Relaxed structures from a DFT study of interstitial Cu at the Ga core of the Lomer edge dislocation in GaP (F-43m)

They can include metastable forms and reference structures, such as a clean host or a free molecule. Learned potentials proposed many of the starting structures, and made any amorphous part.

The defect in the dipole's cell (CuGa280P280, charge -3), relaxed in r2SCAN:
561
Lattice="19.1433 -19.3605 -1.9294 19.1434 19.3605 1.9258 0 0 15.4207" pbc="T T T"
Ga 8.984 -1.085 -0.058
Ga 19.139 -17.288 -0.001
P 21.158 -15.905 0
P 17.363 -15.826 -0.002
Ga 23.484 -11.797 0.007
Ga 15.904 -11.658 -0.003
Ga 19.66 -11.744 0
Ga 12.138 -11.504 -0.003
P 25.48 -10.461 0.01
P 21.597 -10.369 0.003
P 17.816 -10.318 -0.002
P 10.203 -10.24 -0.005
P 14.07 -10.248 -0.005
Ga 8.293 -6.395 -0.005
Ga 12.127 -6.401 -0.007
Ga 15.893 -6.296 -0.004
Ga 19.633 -6.214 -0.003
Ga 23.488 -6.206 0.001
Ga 27.398 -6.165 0.003
Ga 31.298 -6.164 0.001
P 10.213 -5.142 -0.007
P 6.464 -4.993 -0.006
P 13.967 -5.01 -0.007
P 17.69 -4.842 -0.004
P 21.506 -4.821 -0.002
P 25.391 -4.784 0.001
P 33.314 -4.779 -0.001
P 29.35 -4.717 0.001
Ga 11.492 -1.204 -0.036
Ga 15.243 -0.864 -0.004
Ga 5.264 -0.781 0.009
Ga 1.42 -0.702 0.003
Ga 19.014 -0.714 -0.003
Ga 22.881 -0.669 0
Ga 35.82 -0.659 -0.002
Ga 26.779 -0.608 -0.001
Ga 31.897 -0.595 0
P 18.757 -18.633 1.926
Ga 17.59 -14.48 1.926
Ga 21.382 -14.54 1.928
P 23.395 -13.198 1.93
P 19.545 -13.107 1.927
P 15.827 -12.98 1.924
Ga 10.205 -8.951 1.923
Ga 14.069 -8.956 1.923
Ga 17.833 -8.979 1.925
Ga 21.618 -8.983 1.93
Ga 25.488 -9.033 1.937
P 8.273 -7.683 1.923
P 12.142 -7.687 1.922
P 15.95 -7.611 1.923
P 19.706 -7.582 1.927
P 23.55 -7.611 1.932
P 27.417 -7.596 1.932
Ga 10.204 -3.853 1.91
Ga 6.591 -3.661 1.905
Ga 13.851 -3.685 1.907
Ga 17.528 -3.493 1.93
Ga 21.34 -3.441 1.926
Ga 25.273 -3.376 1.93
Ga 33.428 -3.371 1.927
Ga 29.343 -3.26 1.926
P 8.48 -2.36 1.885
P 11.959 -2.389 1.923
P 4.896 -2.115 1.935
P 15.551 -2.146 1.945
P 19.334 -2.062 1.926
P 23.201 -2.035 1.928
P 35.514 -2.027 1.925
P 27.197 -1.943 1.927
P 31.504 -1.935 1.927
Ga 7.814 1.841 1.938
Ga 3.851 2.025 1.932
Ga 16.555 2.027 1.927
Ga 20.404 2.074 1.925
Ga 24.137 2.146 1.924
Ga 34.538 2.14 1.925
Ga 27.683 2.554 1.927
Ga 30.991 2.555 1.924
P 10.188 2.975 1.943
P 5.958 3.341 1.936
P 14.448 3.351 1.932
P 18.389 3.459 1.925
P 22.176 3.54 1.923
P 25.749 3.78 1.924
P 32.93 3.776 1.923
P 29.338 4.109 1.924
Ga 8.25 7.424 1.95
Ga 12.133 7.396 1.928
Ga 16.06 7.565 1.929
Ga 19.886 7.623 1.925
Ga 23.643 7.706 1.924
Ga 27.409 7.859 1.923
P 10.202 8.861 1.935
P 14.055 8.884 1.929
P 17.95 8.998 1.927
P 21.734 9.051 1.925
P 25.48 9.117 1.923
Ga 23.682 13.08 1.923
Ga 16.074 13.159 1.928
Ga 19.942 13.158 1.926
P 18.062 14.544 1.927
P 21.886 14.537 1.926
Ga 12.584 1.875 1.951
Ga 8.294 -6.387 3.846
Ga 12.122 -6.39 3.844
Ga 15.881 -6.286 3.845
P 10.209 -5.128 3.841
P 6.469 -4.98 3.836
P 13.956 -4.995 3.839
Ga 8.994 -1.154 3.848
P 31.271 6.576 3.85
Ga 25.487 10.41 3.85
P 23.612 11.762 3.849
Ga 19.146 -17.287 3.854
P 21.167 -15.906 3.855
P 17.368 -15.827 3.854
Ga 23.493 -11.804 3.858
Ga 15.905 -11.658 3.851
Ga 19.665 -11.746 3.854
Ga 12.138 -11.504 3.851
P 25.493 -10.475 3.861
P 21.605 -10.375 3.855
P 17.819 -10.32 3.851
P 10.203 -10.239 3.85
P 14.07 -10.249 3.85
Ga 19.63 -6.212 3.856
Ga 23.485 -6.204 3.858
Ga 27.398 -6.163 3.859
Ga 31.296 -6.161 3.858
P 17.687 -4.841 3.857
P 21.503 -4.819 3.855
P 25.39 -4.784 3.858
P 33.314 -4.779 3.855
P 29.349 -4.71 3.857
Ga 11.416 -1.143 3.861
Ga 5.296 -0.773 3.861
Ga 15.131 -0.77 3.851
Ga 1.433 -0.7 3.857
Ga 18.991 -0.704 3.851
Ga 22.872 -0.665 3.854
Ga 35.826 -0.658 3.852
Ga 26.774 -0.609 3.854
Ga 31.902 -0.596 3.855
P 7.404 0.527 3.865
P 13.013 0.53 3.853
P 3.494 0.68 3.86
P 16.925 0.687 3.852
P 20.801 0.732 3.853
P 24.651 0.837 3.852
P 34.036 0.827 3.852
P 28.22 1.278 3.854
P 30.455 1.281 3.851
Ga 10.201 4.45 3.879
Ga 6.139 4.723 3.865
Ga 14.268 4.735 3.863
Ga 18.165 4.824 3.853
Ga 21.951 4.884 3.851
Ga 25.651 5.095 3.851
Ga 33.033 5.093 3.85
Ga 29.341 5.353 3.851
P 8.241 5.96 3.867
P 12.162 5.959 3.862
P 16.156 6.17 3.855
P 20 6.263 3.851
P 23.715 6.385 3.851
P 27.414 6.579 3.85
Ga 10.205 10.311 3.862
Ga 14.059 10.321 3.858
Ga 17.939 10.386 3.854
Ga 21.727 10.39 3.851
P 12.14 11.766 3.86
P 16.003 11.753 3.856
P 19.855 11.789 3.854
Ga 18.231 15.922 3.856
Ga 22.064 15.892 3.857
P 20.243 17.306 3.856
P 18.759 -18.633 5.781
Ga 17.592 -14.479 5.781
Ga 21.385 -14.54 5.782
P 23.399 -13.2 5.785
P 19.547 -13.107 5.781
P 15.828 -12.98 5.778
Ga 14.066 -8.952 5.775
Ga 17.83 -8.976 5.776
Ga 21.621 -8.986 5.781
Ga 25.495 -9.042 5.788
Ga 10.205 -8.946 5.776
P 8.273 -7.676 5.775
P 12.139 -7.681 5.772
P 15.946 -7.606 5.772
P 19.709 -7.587 5.778
P 23.554 -7.616 5.784
P 27.42 -7.6 5.787
Ga 10.211 -3.856 5.775
Ga 6.573 -3.689 5.777
Ga 13.853 -3.691 5.772
Ga 17.507 -3.47 5.775
Ga 21.334 -3.437 5.78
Ga 25.27 -3.373 5.783
Ga 33.428 -3.37 5.782
Ga 29.342 -3.259 5.787
P 8.454 -2.405 5.772
P 11.972 -2.407 5.773
P 4.902 -2.115 5.785
P 15.526 -2.12 5.77
P 19.326 -2.057 5.778
P 23.196 -2.032 5.782
P 35.516 -2.026 5.78
P 27.195 -1.942 5.782
P 31.504 -1.935 5.783
Ga 7.846 1.846 5.792
Ga 12.571 1.85 5.782
Ga 3.865 2.027 5.787
Ga 16.546 2.033 5.779
Ga 20.399 2.075 5.78
Ga 24.135 2.147 5.779
Ga 34.541 2.14 5.779
Ga 27.684 2.554 5.78
Ga 30.991 2.555 5.777
P 10.206 2.978 5.801
P 5.976 3.336 5.789
P 14.438 3.343 5.782
P 18.386 3.459 5.78
P 22.174 3.54 5.779
P 25.749 3.78 5.779
P 32.932 3.775 5.778
P 29.338 4.109 5.779
Ga 8.269 7.403 5.797
Ga 12.142 7.406 5.792
Ga 16.062 7.562 5.783
Ga 19.887 7.623 5.779
Ga 23.644 7.707 5.779
Ga 27.409 7.859 5.777
P 10.207 8.86 5.791
P 14.062 8.888 5.788
P 17.951 8.998 5.781
P 21.735 9.051 5.779
P 25.48 9.118 5.778
Ga 23.689 13.086 5.77
Ga 16.073 13.158 5.785
Ga 19.942 13.158 5.782
P 18.062 14.543 5.783
P 21.886 14.536 5.782
Ga 19.143 -17.288 7.708
P 21.163 -15.907 7.708
P 17.366 -15.827 7.707
Ga 23.489 -11.801 7.709
Ga 15.904 -11.657 7.704
Ga 19.662 -11.744 7.706
Ga 12.138 -11.502 7.705
P 25.494 -10.478 7.716
P 21.602 -10.372 7.708
P 17.816 -10.317 7.703
P 10.203 -10.237 7.703
P 14.069 -10.246 7.703
Ga 8.294 -6.39 7.706
Ga 12.124 -6.393 7.702
Ga 15.886 -6.291 7.702
Ga 19.632 -6.214 7.701
Ga 23.487 -6.206 7.709
Ga 27.398 -6.165 7.713
Ga 31.298 -6.164 7.713
P 10.21 -5.134 7.705
P 6.461 -4.994 7.709
P 13.963 -5.005 7.698
P 17.689 -4.843 7.694
P 21.505 -4.821 7.705
P 25.391 -4.785 7.71
P 33.314 -4.78 7.71
P 29.35 -4.716 7.713
Ga 9.001 -1.163 7.702
Ga 11.426 -1.165 7.704
Ga 5.301 -0.775 7.712
Ga 15.133 -0.777 7.694
Ga 1.435 -0.7 7.712
Ga 18.991 -0.704 7.705
Ga 22.872 -0.666 7.708
Ga 35.827 -0.658 7.707
Ga 26.775 -0.607 7.708
Ga 31.9 -0.594 7.709
P 7.411 0.522 7.713
P 13.017 0.519 7.696
P 3.498 0.679 7.713
P 16.927 0.684 7.702
P 20.802 0.732 7.706
P 24.652 0.836 7.706
P 34.036 0.825 7.707
P 28.22 1.28 7.708
P 30.455 1.283 7.705
Ga 10.209 4.443 7.731
Ga 6.143 4.718 7.718
Ga 14.272 4.73 7.707
Ga 18.168 4.825 7.707
Ga 21.951 4.885 7.706
Ga 25.652 5.096 7.706
Ga 33.034 5.093 7.705
Ga 29.342 5.353 7.706
P 8.248 5.951 7.726
P 12.166 5.956 7.72
P 16.158 6.169 7.71
P 20.002 6.265 7.707
P 23.716 6.386 7.706
P 27.415 6.579 7.705
P 31.272 6.576 7.705
Ga 10.207 10.306 7.72
Ga 14.059 10.319 7.717
Ga 17.941 10.386 7.708
Ga 21.731 10.394 7.704
Ga 25.489 10.413 7.703
P 12.14 11.764 7.716
P 16.003 11.752 7.713
P 19.856 11.789 7.708
P 23.615 11.768 7.701
Ga 18.233 15.923 7.71
Ga 22.067 15.895 7.71
P 20.245 17.308 7.71
P 18.751 -18.635 9.635
Ga 17.585 -14.479 9.635
Ga 21.372 -14.539 9.635
P 23.383 -13.192 9.635
P 19.538 -13.104 9.634
P 15.824 -12.978 9.633
Ga 14.069 -8.955 9.631
Ga 17.833 -8.98 9.632
Ga 21.62 -8.985 9.635
Ga 25.491 -9.039 9.64
Ga 10.205 -8.949 9.632
P 8.272 -7.682 9.633
P 12.142 -7.686 9.629
P 15.95 -7.611 9.628
P 19.707 -7.583 9.631
P 23.552 -7.614 9.637
P 27.417 -7.598 9.642
Ga 10.214 -3.854 9.634
Ga 6.578 -3.681 9.638
Ga 13.858 -3.695 9.627
Ga 17.53 -3.491 9.618
Ga 21.343 -3.442 9.633
Ga 25.274 -3.376 9.637
Ga 33.429 -3.37 9.636
Ga 29.344 -3.26 9.637
P 8.462 -2.394 9.639
P 11.977 -2.407 9.634
P 15.557 -2.152 9.596
P 4.9 -2.115 9.638
P 19.338 -2.064 9.628
P 23.203 -2.035 9.634
P 35.516 -2.027 9.634
P 27.198 -1.943 9.635
P 31.505 -1.935 9.636
Ga 7.83 1.831 9.646
Ga 12.599 1.845 9.615
Ga 3.859 2.024 9.641
Ga 16.563 2.025 9.629
Ga 20.408 2.073 9.634
Ga 24.14 2.146 9.634
Ga 34.54 2.14 9.635
Ga 27.685 2.554 9.636
Ga 30.992 2.556 9.633
P 5.97 3.334 9.643
P 14.453 3.342 9.632
P 18.395 3.459 9.634
P 22.18 3.54 9.633
P 25.751 3.78 9.634
P 32.932 3.776 9.633
P 29.339 4.109 9.634
Ga 16.065 7.567 9.633
Ga 19.89 7.626 9.632
Ga 23.645 7.708 9.632
Ga 27.41 7.861 9.631
P 14.057 8.881 9.647
P 17.953 9 9.635
P 21.738 9.055 9.632
P 25.481 9.12 9.631
Ga 23.682 13.078 9.634
Ga 16.074 13.159 9.639
Ga 19.942 13.158 9.636
P 18.062 14.544 9.638
P 21.886 14.536 9.636
P 10.212 2.948 9.653
Ga 8.268 7.394 9.655
Ga 12.136 7.387 9.655
P 10.206 8.852 9.651
Ga 15.21 -0.83 11.514
P 13.121 0.446 11.483
Ga 14.282 4.742 11.539
Ga 19.12 -17.288 11.563
P 21.123 -15.9 11.564
P 17.349 -15.825 11.563
Ga 23.486 -11.802 11.566
Ga 15.904 -11.658 11.561
Ga 19.661 -11.745 11.563
Ga 12.138 -11.503 11.561
P 25.487 -10.473 11.568
P 21.599 -10.371 11.564
P 17.817 -10.318 11.561
P 10.203 -10.239 11.56
P 14.07 -10.247 11.559
Ga 8.293 -6.393 11.561
Ga 12.127 -6.399 11.557
Ga 15.893 -6.297 11.557
Ga 19.634 -6.215 11.559
Ga 23.488 -6.207 11.565
Ga 27.398 -6.162 11.568
Ga 31.297 -6.161 11.567
P 10.212 -5.142 11.557
P 6.464 -4.991 11.567
P 13.968 -5.013 11.55
P 17.692 -4.844 11.552
P 21.507 -4.822 11.561
P 25.391 -4.783 11.566
P 33.314 -4.778 11.564
P 29.35 -4.71 11.567
Ga 11.437 -1.155 11.563
Ga 9.001 -1.133 11.563
Ga 5.289 -0.774 11.563
Ga 1.427 -0.701 11.565
Ga 19.018 -0.712 11.556
Ga 22.885 -0.669 11.561
Ga 35.823 -0.659 11.562
Ga 26.781 -0.609 11.563
Ga 31.901 -0.596 11.564
P 7.381 0.527 11.579
P 3.482 0.677 11.567
P 16.964 0.673 11.55
P 20.822 0.728 11.56
P 24.662 0.834 11.56
P 34.032 0.825 11.561
P 28.223 1.279 11.564
P 30.456 1.282 11.56
Ga 10.178 4.388 11.589
Ga 6.117 4.722 11.568
Ga 18.176 4.825 11.558
Ga 21.957 4.884 11.561
Ga 25.653 5.097 11.56
Ga 33.031 5.094 11.56
Ga 29.342 5.355 11.561
P 8.236 5.937 11.588
P 12.152 5.924 11.59
P 16.166 6.177 11.559
P 20.007 6.267 11.56
P 23.718 6.388 11.56
P 27.416 6.581 11.559
P 31.271 6.578 11.559
Ga 10.205 10.308 11.573
Ga 14.06 10.32 11.57
Ga 17.939 10.385 11.564
Ga 21.728 10.39 11.563
Ga 25.487 10.41 11.56
P 12.14 11.764 11.571
P 16.003 11.753 11.567
P 19.855 11.789 11.564
P 23.612 11.762 11.563
Ga 18.232 15.923 11.565
Ga 22.067 15.894 11.563
P 20.244 17.307 11.564
Ga 13.087 1.681 13.432
P 18.746 -18.634 13.492
Ga 17.584 -14.479 13.491
Ga 21.367 -14.539 13.494
P 23.374 -13.188 13.5
P 19.536 -13.103 13.493
P 15.823 -12.978 13.489
Ga 10.206 -8.951 13.488
Ga 14.071 -8.956 13.488
Ga 17.834 -8.98 13.489
Ga 21.619 -8.985 13.493
Ga 25.49 -9.038 13.496
P 8.273 -7.684 13.488
P 12.143 -7.687 13.486
P 15.951 -7.61 13.487
P 19.707 -7.583 13.49
P 23.551 -7.613 13.494
P 27.417 -7.597 13.495
Ga 10.214 -3.869 13.486
Ga 6.578 -3.675 13.494
Ga 13.875 -3.715 13.481
Ga 17.534 -3.495 13.482
Ga 21.345 -3.443 13.49
Ga 25.273 -3.376 13.493
Ga 33.428 -3.371 13.492
Ga 29.343 -3.261 13.497
P 8.475 -2.394 13.48
P 11.988 -2.43 13.467
P 15.557 -2.153 13.463
P 4.897 -2.114 13.494
P 19.339 -2.064 13.487
P 23.203 -2.034 13.492
P 35.514 -2.027 13.49
P 27.197 -1.942 13.492
P 31.504 -1.935 13.493
Ga 7.682 1.886 13.505
Ga 3.802 2.027 13.496
Ga 16.645 2.016 13.481
Ga 20.435 2.069 13.489
Ga 24.152 2.144 13.489
Ga 34.529 2.139 13.49
Ga 27.688 2.554 13.49
Ga 30.99 2.556 13.487
P 5.858 3.363 13.5
P 14.597 3.402 13.487
P 18.442 3.468 13.489
P 22.198 3.541 13.489
P 25.757 3.782 13.489
P 32.926 3.777 13.488
P 29.34 4.111 13.489
Ga 8.259 7.406 13.503
Ga 12.136 7.395 13.502
Ga 16.059 7.563 13.492
Ga 19.886 7.623 13.489
Ga 23.644 7.706 13.489
Ga 27.409 7.859 13.488
P 10.203 8.855 13.5
P 14.057 8.882 13.497
P 17.949 8.997 13.491
P 21.734 9.05 13.49
P 25.48 9.118 13.488
Ga 23.684 13.08 13.491
Ga 16.074 13.16 13.494
Ga 19.942 13.158 13.491
P 18.062 14.544 13.492
P 21.886 14.536 13.491
P 9.91 2.951 13.592
Cu 10.946 1.148 14.508
P 7.339 0.538 15.425
P 3.469 0.679 15.426
P 16.955 0.683 15.419
P 20.816 0.73 15.42
P 24.66 0.834 15.419
P 34.029 0.823 15.418
P 28.221 1.281 15.419
P 30.455 1.284 15.416
Ga 6.105 4.729 15.434
Ga 14.263 4.741 15.441
Ga 18.169 4.824 15.42
Ga 21.953 4.884 15.416
Ga 25.651 5.096 15.417
Ga 33.03 5.093 15.416
Ga 29.341 5.353 15.417
P 12.135 5.936 15.421
P 8.199 5.986 15.448
P 16.155 6.173 15.423
P 20.001 6.265 15.418
P 23.716 6.386 15.417
P 27.414 6.58 15.416
P 31.27 6.577 15.415
Ga 10.204 10.309 15.427
Ga 14.059 10.321 15.423
Ga 17.938 10.385 15.419
Ga 21.727 10.389 15.418
Ga 25.487 10.409 15.416
P 12.139 11.764 15.423
P 16.003 11.753 15.421
P 19.855 11.789 15.419
P 23.611 11.761 15.417
Ga 18.232 15.923 15.42
Ga 22.066 15.894 15.418
P 20.243 17.307 15.42
P 13.122 0.503 15.463
Ga 10.112 4.466 15.462
